formula	case	method	remark	trap charge state in equilibrium with E_F at E_v of 4H-SiC [e]	thermodynamically stable charge state with the Fermi level at the 4H-SiC CBM [e]
substitutional C on the Si site near the interface of SiO₂ on the polar faces of 4H-SiC, model 3	1.6 Å into the 4H-SiC from interface 2, the C face, (000-1), of 4H-SiC against SiO2, at a site bonded to 4 C	TASK	one site in one model; shallow levels aren't counted; includes a wider rearrangement of the stack	0.00	-2